Simulation summary

Al₂Ni (No. 71) by PBEsol -> volume 13.1 Å³ per atom
PdPt2Al (P4/mmm) by r2SCAN -> density of states within about 0.4 eV of the Fermi level 0.662 states/eV per atom, shear modulus (Hill average) 80.97 GPa, Young's modulus (Hill average) 216.9 GPa, energy of mixing from Pt3Al and Pd3Al in the Pm-3m structure -4.188 meV/atom, Poisson's ratio (Hill average) 0.340, longitudinal speed of sound in a polycrystal 4.742 km/s
HfPdNiAl (P-3m1), neutral Pd-on-Hf antisite, 32-atom cell, from the pure elements by r²SCAN+SOC (remark: doubtful: it includes the strain energy of another functional's geometry) -> formation energy 2.00 eV
Ru₆WTi₅ (No. 71) by PBEsol -> formation energy -0.59 eV per atom